Crystal; Theory; Remark; Result
Fm-3m Ca(111) on I4/mmm Ba2HfS4(001), fit 2; r2SCAN+rVV10; this method failed a lab check: work of separation; work per unit area to separate the interface into two free surfaces 0.872 J/m²
Fm-3m Al(111) on P42/m La2Pd2O5(110); r2SCAN+rVV10; this method failed a lab check: work of separation; work per unit area to separate the interface into two free surfaces 2.29 J/m²
rhombohedral MoS2(0001) covered by cubic YP(100); r2SCAN+rVV10; this method failed a lab check: work of separation; work per unit area to separate the interface into two free surfaces 0.435 J/m²
Fm-3m Au(110) on Fm-3m ZrO2(110); r2SCAN+rVV10; this method failed a lab check: work of separation; work per unit area to separate the interface into two free surfaces 1.03 J/m²
orthorhombic CaZrO3(001) covered by cubic ScAs(100); r2SCAN+rVV10; this method failed a lab check: work of separation; work per unit area to separate the interface into two free surfaces 1.13 J/m²
tetragonal BaMoO4(001) covered by cubic Ag(100); r2SCAN+rVV10; this method failed a lab check: work of separation; work per unit area to separate the interface into two free surfaces 0.549 J/m²
tetragonal AgInSe2(110) covered by tetragonal In(101); r2SCAN+rVV10; this method failed a lab check: work of separation; work per unit area to separate the interface into two free surfaces 0.694 J/m²
hexagonal PbI2(0001) [4H polytype] covered by cubic SrTiO3(110), coincidence cell 2; r2SCAN+rVV10; -; "work per unit area to separate the interface into two free surfaces 0.266 J/m²; minimum interfacial distance 3.27 Å; dipole potential step across the interface 0.189 eV"
tetragonal Ca4As2O(001) covered by tetragonal CuPN2(101); r2SCAN+rVV10; -; "work per unit area to separate the interface into two free surfaces 1.93 J/m²; minimum interfacial distance 2.24 Å; dipole potential step across the interface 1.28 eV"
orthorhombic Ca3VN3(010) covered by rhombohedral PtCoO2(0001), coincidence cell 2; r2SCAN+rVV10; this method failed a lab check: work of separation; work per unit area to separate the interface into two free surfaces 3.35 J/m²
Cmcm TiSi2(001) on P63mc BeO(10-10); r2SCAN+rVV10; this method failed a lab check: work of separation; work per unit area to separate the interface into two free surfaces 0.735 J/m²
film of NiAl(110) on Al-terminated Ti2AlN(0001); r2SCAN+rVV10; -; "reversible work per unit area to separate the interface into two free surfaces 3.00 J/m²; work of adhesion (limited to the metal's work of cohesion) 3.00 J/m²; equilibrium contact angle 59.8 deg; interfacial distance 2.03 Å"
tetragonal CuInSe2(110) covered by rhombohedral KNdS2(10-14); r2SCAN+rVV10; -; "work per unit area to separate the interface into two free surfaces 0.556 J/m²; minimum interfacial distance 2.20 Å; dipole potential step across the interface -1.57 eV"
cubic SrF2(110) covered by orthorhombic SrV2O6(001); r2SCAN+rVV10; -; "work per unit area to separate the interface into two free surfaces 0.602 J/m²; minimum interfacial distance 2.40 Å; dipole potential step across the interface 1.47 eV"
cubic Ge(100) covered by hexagonal C(0001); r2SCAN+rVV10; this method failed a lab check: work of separation; work per unit area to separate the interface into two free surfaces 0.234 J/m²
orthorhombic CrB4(101) covered by cubic SrTl(110); r2SCAN+rVV10; -; "work per unit area to separate the interface into two free surfaces 2.02 J/m²; minimum interfacial distance 2.49 Å; contact potential difference -2.15 eV"
cubic BaSnO3(100) covered by cubic KCl(100); r2SCAN+rVV10; -; "work per unit area to separate the interface into two free surfaces 0.883 J/m²; minimum interfacial distance 2.54 Å; dipole potential step across the interface -0.604 eV"
rhombohedral ZnTiO3(0001) covered by cubic Pb(111), coincidence cell 3; r2SCAN+rVV10; this method failed a lab check: work of separation; work per unit area to separate the interface into two free surfaces 0.742 J/m²
rhombohedral RbTmS2(10-14) covered by cubic NiSi2(111), coincidence cell 2; r2SCAN+rVV10; this method failed a lab check: work of separation; work per unit area to separate the interface into two free surfaces 0.621 J/m²
P-3m1 PtSe2(0001) on Cmcm TiSi2(010); r2SCAN+rVV10; -; "work per unit area to separate the interface into two free surfaces 1.41 J/m²; minimum interfacial distance 2.50 Å; contact potential difference 1.09 eV"
hexagonal CdS(10-10) covered by hexagonal MnSb(10-11); r2SCAN+rVV10; this method failed a lab check: work of separation; work per unit area to separate the interface into two free surfaces 1.08 J/m²
orthorhombic GdGaO3(100) covered by cubic Lu2O3(110); r2SCAN+rVV10; -; "work per unit area to separate the interface into two free surfaces 1.99 J/m²; minimum interfacial distance 2.13 Å; dipole potential step across the interface -0.802 eV"
Pa-3 PtAs2(100) on P-4m2 InGaAs2(001) [zincblende (100)]; r2SCAN+rVV10; -; "work per unit area to separate the interface into two free surfaces 1.18 J/m²; minimum interfacial distance 2.48 Å; dipole potential step across the interface 1.55 eV"
tetragonal NaMgAs(001) covered by cubic TbNiSb(100); r2SCAN+rVV10; -; "work per unit area to separate the interface into two free surfaces 1.12 J/m²; minimum interfacial distance 2.48 Å; dipole potential step across the interface 2.28 eV"